Computed values

crystal & method & remark & formation energy [eV] \\
\hline
F–Si pair in polar HfO2 with F on a 3-fold site for Δμ(O) = −3 eV & VASP (PBEsol, Makov-Payne) & Fermi level 2 eV below the conduction edge & 1.24 \\